| Compound | Space group | System | Theory | Remark | Result | measured |
|---|---|---|---|---|---|---|
| orthorhombic NbPt2Ti3 | #26 | - | LDA | - | volume per atom 16 A^3/atom | - |
| tetragonal PbZnSTe | #123 | under an applied pressure of 0.5 GPa | optB88-vdW | - | volume per atom 27 A^3/atom | - |
| SnSSe | - | 2D slab | r²SCAN | doubtful | EA 5.7 eV | - |
| cubic AlN | #225 | - | SCAN | - | computed bandgap 5.5 eV | AlN (2H, P63mc): band gap 6.2 eV (direct) |